Computed values

Within r2SCAN, an H atom (neighbours Zn at 1.66 Å (which has 3 O), Zn at 1.72 Å (3 O); nearest O at 2.69 and 2.71 Å) at an O vacancy holding one H (charge 0; as H on metal; the missing O was bonded to 5 Zn; nearest metals Zn at 2.0 Å, Zn at 2.2 Å, Zn at 2.2 Å, Zn at 2.4 Å and Zn at 2.4 Å) in non-crystalline Ga-Zn oxide of metal composition Ga:Zn = 1:5 (remark: a learned potential made the glass; it may ionize in a larger cell; this form is never the stable one in HSE06) is found to have a s-orbital spin population in the atom's PAW sphere of 0.013 electrons.
Within r2SCAN+rVV10, polar orthorhombic ZrO2 (space group Pca2_1) with compensating V_O on 3.12% of O sites and La on 12.5% of cation sites, the dopants filling adjacent cation planes normal to the b axis in turn (at zero stress, Zr28La4O62 supercell without domain walls, tensor axes: 1 long axis, 3 along P (P = 0 in fluorite)) (remark: linear only in small strains; functionals disagree widely) is found to have a clamped-ion piezoelectric constant e33 of 0.50 C m⁻² and an ion-relaxation contribution to e33 of -1.93 C m⁻².